First-principles data

Q: What does HSE06 give for NaSc7C6 (P21) (far pair)?
A: The computed widest gap in the density of states around EF is 0.888 eV and the computed energy gap between occupied and unoccupied states is 0.000 eV.

Experimentally, GaP0.6As0.4 (alloy, F-43m) has a smallest direct gap of 2.16 eV (polycrystal, 1e+17 carriers per cm³, 300 K, electroreflectance).
Task: estimate the HSE06 result for Ga5P3As2 (Imm2).
Answer: computed direct gap Eg,dir 2.012 eV

Q: What does PBEsol give for the (110) RhWTi2 surface (P4/mmm) (t_film = 4.4 Å)?
A: The computed energy gap is 0.00 eV.

Q: What does r2SCAN give for a slab cut parallel to the (111) plane of MoO2 (molybdenum dioxide) (film thickness ~8 Å)?
A: The net spin moment is 0.67 μB/atom.

Task: estimate the MGGAC result for a (100) film of BaRuIrAs2 (about 8 Å thick, with Rh for the outermost Ru).
Answer: work function φ 4.05 eV

Task: estimate the HSE06 result for substitutional Ni on the Pd site (site 2 of 3) in Pd3RhTe6 (R3) (1/12 substitution) (remark: doubtful).
Answer: DOS within ~0.4 eV of EF 0.408 states/eV per atom

Task: estimate the SG4 result for the (100) Nb4Ti surface (C2/m) (t_film = 20.2 Å).
Answer: surface energy σ 2.71 J/m²

Task: estimate the MACE-MPA-0 (machine-learned potential) result for substitutional Ti on the vanadium site in Mo2VS4 (P-1) (1/4 substitution).
Answer: substitution energy E_sub -0.99 eV

Q: What does r2SCAN give for PtSr3 (P6322)?
A: The c44 is 12.62 GPa, the νH is 0.263, the longitudinal acoustic velocity (polycrystalline average) is 2.882 km s⁻¹, the aggregate shear-wave velocity VS is 1.635 km s⁻¹ and the Debye temperature from elastic constants is 155.1 K.

Task: estimate the r2SCAN+D3(BJ) result for a two-dimensional (2D) nanosheet of Zr3SSe5 (P31m) (1-layer).
Answer: valence band maximum below the vacuum level 6.10 eV

Q: What does r2SCAN give for a neutral Fe vacancy (3-fold site) in Fe12B5Si (Immm) (36-atom cell)?
A: The DOS within ~0.4 eV of EF is 0.562 states/eV per atom, the spin polarisation near the Fermi level is -34.70 %, the net magnetic moment of the simulation cell (spin only) is 52.14 μB and the largest single-site spin moment (m_max) is 2.720 μB.

Task: estimate the PBEsol result for CdCs2GeTe4 (I-42m).
Answer: mean atomic volume 36.9 Å³ per atom

Task: estimate the PBEsol result for BiAlNi2Ti2 (I-42d).
Answer: c33 225.0 GPa, c44 68.93 GPa, νH 0.268, longitudinal acoustic velocity (polycrystalline average) 5.468 km s⁻¹, aggregate shear-wave velocity VS 3.081 km s⁻¹ and Debye temperature from elastic constants 400.1 K

Q: What does PBEsol give for CuZr2Si4 (Cmcm)?
A: The DOS within ~0.4 eV of EF is 0.281 states/eV per atom.

Q: What does rVV10 give for a neutral Ge vacancy (site 4 of 6) in SnGe6Se3Te4 (Cm) (42-atom cell, from the pure elements) (remark: doubtful)?
A: The formation energy is 1.02 eV.

Q: What does r2SCAN give for the (0001) Co3Fe2 surface (R-3m) (t_film = 8.1 Å)?
A: The computed energy gap is 0.00 eV.

Q: What does PBEsol give for a slab cut parallel to the (010) plane of In5AgLa6 (t_film ≈ 8 Å, surface ∥ parent {110}_cubic, outermost In → Al)?
A: The work function φ is 3.37 eV.

Task: estimate the r2SCAN result for Cd substituting for Y (site 1 of 2) in hexagonal YGaO3 (P63cm) (1 in 6).
Answer: computed widest gap in the density of states around EF 3.148 eV and computed energy gap between occupied and unoccupied states 0.000 eV

Task: estimate the PET-OMat-S (machine-learned potential) result for substitutional Se on the Cl site (site 2 of 2) in ordered AgCl0.75Br0.25 (I-42m) (1/12 substitution).
Answer: substitution energy E_sub 1.52 eV

Q: What does HSE06 give for the (110) Ga4Rh5Fe surface (P4/mmm) (t_film = 8.4 Å) (remark: doubtful: it includes the strain energy of another functional's geometry)?
A: The surface energy σ is 1.61 J/m².

Q: What does r2SCAN give for neutral Xe in an interstitial position in Sn3GaCu4Sr2 (P-4m2) (cell size N_atoms = 30)?
A: The DOS within ~0.4 eV of EF is 0.335 states/eV per atom.

Task: estimate the r2SCAN result for the (11-20) CrMo2WN4 surface (P-6m2) (t_film = 7.0 Å).
Answer: ⟨dNN⟩ 2.029 Å, separation of the film's two opposite outermost atomic planes 5.628 Å and minimum distance between any two atoms 1.891 Å

Task: estimate the PBEsol result for the (100) NiCoMo2 surface (I4/mmm) (t_film = 3.7 Å).
Answer: surface energy σ 2.82 J/m²

Q: What does SG4 give for Ca2Rh3As (R-3m)?
A: The DOS within ~0.4 eV of EF is 0.577 states/eV per atom.